crystal, space group, method, density of states within about 0.2 eV of the Fermi level [states/eV per atom], mean Fermi velocity [10⁵ m/s]
AuPtBa2, #38, r²SCAN, 0.544, 5.216